- monoclinic HfO2 (space group P21/c), (001) surface, 7.8 Å film: PBE (remark: doubtful: the cells may differ in a second way, such as a distortion that only some of them made, so their differences needn't come from the stated change) electron affinity χ 2.78 eV; vs experiment: HfO2 (phase not stated): electron affinity 2.5 eV